{"compound": "AuAgHf4", "space_group": "P4/mmm", "method": "DFT-r2SCAN", "ρλ along the worst axis [×10⁻¹⁶ Ω m²]": 31.1}
{"compound": "NiLaGe3", "space_group": "I4mm", "method": "DFT-r2SCAN", "ρλ along the worst axis [×10⁻¹⁶ Ω m²]": 47.5}
{"compound": "Sn4Zn2Sr3", "space_group": "C2/m", "method": "DFT-r2SCAN", "ρλ along the worst axis [×10⁻¹⁶ Ω m²]": 133}
{"compound": "AgRh2Mg4", "space_group": "R-3m", "method": "DFT-r2SCAN", "ρλ along the worst axis [×10⁻¹⁶ Ω m²]": 18.0}
{"compound": "PtNbTa6", "space_group": "Amm2", "method": "DFT-r2SCAN", "ρλ along the worst axis [×10⁻¹⁶ Ω m²]": 12.5}
{"compound": "Pt3CoGe4", "space_group": "Pm", "method": "DFT-r2SCAN", "ρλ along the worst axis [×10⁻¹⁶ Ω m²]": 29.4}
{"compound": "Ga5IrCo4", "space_group": "P4/mmm", "method": "DFT-r2SCAN", "ρλ along the worst axis [×10⁻¹⁶ Ω m²]": 34.5}
{"compound": "BaNiRhSb2", "space_group": "I-4m2", "method": "DFT-r2SCAN", "ρλ along the worst axis [×10⁻¹⁶ Ω m²]": 22.0}